DFT results

1. Y4RuPt3 (P4/mmm): DFT-PBEsol E_f -1.0 eV/atom
2. Cd5Se3Te2 (Cm), As atom occupying a Te lattice site (site 1 of 2), sublattice concentration 1/6: DFT-r2SCAN energy of substitution 1.5 eV
3. rocksalt gallium nitride: DFT (LDA) calculated largest spacing between adjacent energy levels near the Fermi level 0.415 eV, calculated occupied-unoccupied gap 0.415 eV; vs experiment: GaN (2H, P63mc): band gap = 3.39 eV (300 K)
4. TaNb4Mo5 (P4/mmm), neutral Nb antisite on the Ta site, pure-element reservoirs, 40-atom supercell: BEEF-vdW (remark: doubtful: it includes the strain energy of another functional's geometry) formation enthalpy 0.1 eV
5. NaCNS (Pnma), (010) surface, 10.0 Å film: DFT-HSE06 calculated smallest direct gap 5.151 eV
6. RaCa2As2 (P-3m1), (11-20) surface, 9.7 Å film: DFT-HSE06 ⟨dNN⟩ 2.990 Å, film thickness measured between the outermost atomic centers 7.211 Å, minimum interatomic distance 2.871 Å
7. TiNb2V2B6 (Cmmm): DFT-HSE06 density of states within about 0.4 eV of the Fermi energy 0.188 states/eV per atom
8. Ti4AuIn3(110) surface (P4/mmm), 4.2 Å thin film: DFT-HSE06 (remark: doubtful: it includes the strain energy of another functional's geometry) surface energy σ 1.4 J/m2
9. Cu2CoBr4(101) surface (I-42m), 4.9 Å thin film: r²SCAN+rVV10 ionization potential (IP) 5.6 eV
10. TiV4Cr (C2/m), (010) surface, 6.2 Å film: DFT-r2SCAN surface energy σ 2.6 J/m2
11. Cs2Po5(001) surface (C2/m), 15.9 Å thin film: HSEsol calculated E_gap 0.4 eV
12. Ba2Pd6GeAs(11-20) surface (R-3m), 10.0 Å thin film: DFT-r2SCAN calculated E_gap 0.0 eV